First-principles data

Formula; Symmetry; Method; Energy offset between the first and second valence bands [eV]
LiPN₂; P4₃2₁2; r2SCAN meta-GGA; 0.99
TlZnSbF₆; P3; r2SCAN meta-GGA; 0.26
Rb₂MgSiS₄; Fddd; r²SCAN+rVV10; 0.00
chalcopyrite silver aluminum sulfide; -; r2SCAN meta-GGA; 0.24